- Ta4ZnGaC2 (space group P-6m2): r2SCAN E_form -0.52 eV atom⁻¹
- Mn2Sb3 (space group R-3c): PBEsol cell volume per atom 19.9 Å³/atom
- Zr3Ni4Zn2 (space group C2/m): PBEsol near-Fermi-level density of states (DOS, window half-width ≈ 0.2 eV) 0.713 states/eV per atom
- BeGa2SiN4 (space group I-42m): HSE06 elastic constant C33 346.5 GPa, elastic constant C44 193.1 GPa, Poisson's ratio νH in the Hill approximation 0.232, polycrystalline longitudinal sound velocity 9.030 km s⁻¹, isotropic aggregate VS 5.332 km s⁻¹, Debye temperature (elastic) 822.6 K